First-principles data

We ran HSE on F on the O site (FO) in hexagonal La2O3 (substitutional site 1a, first coordination shell 6 × La and 6 × O, average site-to-neighbour distance 2.94 Å) (remark: this charge state isn't settled) and found that its distance from the F atom to its nearest neighbour, La (charge -1) is 2.78 Å and its displacement of the F atom from the lattice site (charge -1) is 0.00 Å.